| Crystal | System | Method | Remark | Result |
|---|---|---|---|---|
| clean (001) surface of monoclinic HfO₂ | ordered monolayer of the carboxylic acid C5H10O2 (R-COOH → RCOO* + H*, R = butyl, H* on a surface anion) | r²SCAN+rVV10 on rev-vdW-DF2 geometries | this kind of calculation missed its lab check; at one density or more, includes a rearrangement of the surface | coverage Γ with the lowest energy per adsorbed molecule (2.53 or 3.79) 2.53 molecules/nm² |
| bare α-Al2O3(0001) | ordered monolayer of the thiol C11H25NS (R-SH → RS* + H*, R = 11-aminoundecyl, H* on a surface anion) | rev-vdW-DF2 | this kind of calculation missed its lab check | energetically most favorable coverage on a per-molecule basis (out of 2.56, 3.41 and 5.11) 3.41 molecules/nm² |
| bare Cu(100) | ordered monolayer of the carboxylic acid C11H5F17O2 (R-COOH → RCOO* + ½ H2, R = 1H,1H,2H,2H-perfluorodecyl) | optB88-vdW on rev-vdW-DF2 geometries | this kind of calculation missed its lab check | energetically most favorable coverage on a per-molecule basis (out of 2.25, 2.63 and 3.16) 2.63 molecules/nm² |
| bare Ru(0001) | ordered monolayer of the sulfonic acid C4H10O3S (R-SO3H → RSO3* + ½ H2, R = butyl) | rev-vdW-DF2 | this kind of calculation missed its lab check | energetically most favorable coverage on a per-molecule basis (out of 3.17, 3.97 and 4.54) 4.54 molecules/nm² |